DFT results

- LaNiO3 (R-3c), vanadium substitutional on Ni, dopant: V, 25%: r2SCAN (remark: doubtful: the average over energy may be far from the value at the Fermi level itself, and can even change the other way) density of states within about 0.4 eV of the Fermi level 0.230 states/eV per atom, spin polarisation near the Fermi level 53.93 %
- Hf5Si3 (P6_3/mcm), Co substitutional on Si (Co_Si), 1/12 substitution: r2SCAN substitution energy 2.2 eV
- Ge9C (Cm): HSE06 density of states within about 0.4 eV of the Fermi level 0.031 states/eV per atom
- Fe5Si (P-3m1), (10-10) slab, 13.6 Å thin film: LDA magnetic moment 1.7 μB/atom
- LiTlCl4 (C2/m): HSE06+D3 electron effective mass 0.55 m_e
- CrAl3 (P6_3/mmc), (0001) slab, 4.5 Å thin film: PBEsol+SOC density of states within about 0.2 eV of the Fermi level 0.794 states/eV per atom, largest spin moment on one atom 2.147 μB, largest orbital moment on one atom, in size 0.001 μB
- ordered Sn0.75Ge0.25S0.5Se1.5 (P3m1), neutral antisite S on the Se sublattice (S_Se) (site 2 of 6), periodic cell with 36 atoms: TASK calculated widest gap near the Fermi level 0.714 eV, calculated gap between filled and empty levels 0.714 eV
- HgPbTe2 (P4/mmm): r2SCAN bulk modulus 43 GPa
- FeInGaSe4 (I-4): TM magnetic moment 0.6 μB/atom
- V (Pm-3n), (001) surface, 8.9 Å film: PBEsol+DMFT largest lasting moment of a d shell in the paramagnet 1.268 μB, largest instantaneous moment of a d shell 2.361 μB, mass enhancement of the quasiparticles 1.608
- SrMgPd2Ga (I-4m2): PET-OMat-S (machine-learned potential) (remark: without LO-TO splitting) highest zone-center phonon 251 cm-1
- ordered Bi2S1.5Se1.5 (Pmc2_1), (010) slab, 11.5 Å thin film: PBEsol ionization potential 5.5 eV
- TaW2Mo3C3 (Cm), neutral Mo monovacancy (V_Mo) (site 2 of 3), periodic cell with 27 atoms: WC density of states within about 0.4 eV of the Fermi level 0.435 states/eV per atom
- ordered Zr0.5Ti0.5N (P-3m1), neutral antisite Zr on the Ti sublattice (Zr_Ti) (site 2 of 2), periodic cell with 48 atoms: HSE06 density of states within about 0.4 eV of the Fermi level 0.299 states/eV per atom
- Sn2Ge3Si7 (Cm), Al substitutional on Ge (Al_Ge) (next to 2 Ge and 2 Si), 1/9 substitution: optB86b-vdW (remark: doubtful: it includes the strain energy of another functional's geometry) substitution energy 0.2 eV
- Ru2P3N (Pm): r2SCAN volume 13 Å³/atom
- FeB (Cmcm), Co substitutional on Fe (Co_Fe), 1/12 substitution: PBEsol substitution energy 0.1 eV
- Th3P4-type La3Te4, neutral He at an interstitial site (He_i), periodic cell with 28 atoms: PBEsol density of states within about 0.4 eV of the Fermi level 0.719 states/eV per atom
- scheelite-type SrMoO4 (I4_1/a), Ti substitutional on Mo (Ti_Mo), 1/4 substitution: MS-PBEl net spin moment of the cell 2 μB, largest spin moment on one atom 0.619 μB
- ordered IrSbTe0.75S0.25 (R3): r2SCAN hole mass (harmonic mean over directions) 0.309 m_e, energy of mixing from IrSbTe and IrSbS in the P213 structure 46.86 meV/atom
- Sc3Pd2Zn (P4/mmm), (110) slab, 9.3 Å thin film: HSEsol work function 3.6 eV
- CdI2 (P-3m1), two-dimensional structure, 2-layer: rVV10 hole mass (harmonic mean over directions) 0.635 m_e
- Zr6RuTeSe (P-6): r2SCAN formation energy -0.7 eV/atom
- ordered Hf0.5Zr0.5Pd2In (P-6m2): PET-MAD-S 1.6 (machine-learned potential) shear modulus (Hill average) 44.37 GPa, Young's modulus (Hill average) 120.2 GPa, elastic constant C11 215.5 GPa, elastic constant C12 114.2 GPa, elastic constant C13 87.60 GPa, elastic constant C33 231.6 GPa